Crystal & Symmetry & Functional & Remark & Result \\
\hline
Ga3InN3Sb & P3m1 & DFT (r2SCAN) & - & mean atomic volume 16.9 Å³ per atom \\
HgMg2O3 & P4_2/mmc & DFT (PBEsol) & doubtful & mh* (harmonic average over directions) 1.059 m_0 \\